Calculated properties

When BiF₅Sr (C2/c) is calculated with vdW-DF3-opt2 (remark: doubtful: it includes the strain energy of another functional's geometry), the formation energy is -3.20 eV/atom.
When C₂F₄Lu₃Sc (Cm) is calculated with HSE, the formation energy is -2.57 eV/atom.
When Si₆VW₂ (I4/mmm) is calculated with r2SCAN-L (remark: doubtful: it includes the strain energy of another functional's geometry), the formation energy is -0.23 eV/atom.
When Al₂PbS₄ (P4/nbm) is calculated with HSE, the formation energy is -1.05 eV/atom.
We ran LDA on Na5LiBi2O8 (Cmmm) (remark: doubtful: it includes the strain energy of another functional's geometry) and found that its formation energy is -1.60 eV/atom.
When AgAu₂In₆Ni₃Pd₃ (R3) is calculated with HSE, the formation energy is -0.34 eV/atom.
When Y4In3GaAl8 (I4/mmm) is calculated with LDA (remark: doubtful: it includes the strain energy of another functional's geometry), the formation energy is -0.46 eV/atom.
When CaO₈V₂Zr (I4̄m2) is calculated with GGA-PBEsol, the formation energy is -2.89 eV/atom.
We ran GGA-PBEsol on LaSc2Al3 (P4/mmm) and found that its formation energy is -0.42 eV/atom.
We ran PBEsol+D3 on Ba₃O₈Pb₅ (I4mm) (remark: doubtful: it includes the strain energy of another functional's geometry) and found that its formation energy is -1.74 eV/atom.
We ran HSE on AlAsBaO₈P (P3m1) and found that its formation energy is -2.19 eV/atom.
When BNi₂Pd (Cmcm) is calculated with GGA-PBEsol, the formation energy is -0.26 eV/atom.
We ran r²SCAN on CuGa₂In₂O₈Zn (Pm) and found that its formation energy is -1.73 eV/atom.
When Hf2VSnSe8 (P2/m) is calculated with r2SCAN+D3(BJ) (remark: not the ground state), the formation energy is -1.03 eV/atom.
When Be₃Hg₂Se₃Te₂ (Cm) is calculated with r²SCAN, the formation energy is -0.45 eV/atom.
We ran optB88-vdW on IrRh₃ (Pm3̄m) (remark: doubtful: it includes the strain energy of another functional's geometry) and found that its formation energy is 0.01 eV/atom.
When LaO₂SbY (I4mm) is calculated with OFR2 (remark: doubtful: it includes the strain energy of another functional's geometry), the formation energy is -2.83 eV/atom.
When Sc₃SeTe (P2₁/m) is calculated with rev-vdW-DF2 (remark: doubtful: it includes the strain energy of another functional's geometry), the formation energy is -1.11 eV/atom.
We ran BEEF-vdW on Fe₇Ir (I4/mmm) (remark: doubtful: it includes the strain energy of another functional's geometry) and found that its formation energy is -0.04 eV/atom.
When Zr4Ti4Cu3Ag (Cm) is calculated with PET-OMat-S (machine-learned potential), the formation energy is -0.09 eV/atom.
When Ag₂AlBa (P6₃/mmc) is calculated with r2SCAN+SOC (remark: doubtful: it includes the strain energy of another functional's geometry), the formation energy is -0.26 eV/atom.
We ran OFR2 on AgCuIr₃Ru₅ (P3m1) (remark: doubtful: it includes the strain energy of another functional's geometry) and found that its formation energy is 0.16 eV/atom.
When Ni3Pt (P63/mmc) is calculated with HSE, the formation energy is -0.29 eV/atom.
When Ag₂GeMgSe₄ (I4̄) is calculated with GGA-PBEsol, the formation energy is -0.42 eV/atom.
When HgSeTeZn (P3m1) is calculated with r2SCAN+D4+SOC (remark: doubtful: it includes the strain energy of another functional's geometry), the formation energy is -0.39 eV/atom.
We ran HSE on Sc3AuGa2 (P4/mmm) (remark: doubtful: it includes the strain energy of another functional's geometry) and found that its formation energy is -0.70 eV/atom.
When Cd₂Pb₄Se₅Te (P3̄m1) is calculated with PET-OMAD-S (machine-learned potential), the formation energy is -0.47 eV/atom.
We ran SevenNet-0 (machine-learned potential) on N₇Ti₂Zr₅ (R3̄m) and found that its formation energy is -1.69 eV/atom.
We ran GAM on CdPb₂S₂Se (P1) (remark: doubtful: it includes the strain energy of another functional's geometry) and found that its formation energy is -0.40 eV/atom.
We ran LDA on Pt4NiAl5 (Cmmm) (remark: doubtful: it includes the strain energy of another functional's geometry) and found that its formation energy is -0.90 eV/atom.
We ran r²SCAN on MoO₄Zr (Cmmm) and found that its formation energy is -2.79 eV/atom.
When Ga₂Hf₃Ru₄Sc₃ (I4/mmm) is calculated with PET-OMAD-S (machine-learned potential), the formation energy is -0.66 eV/atom.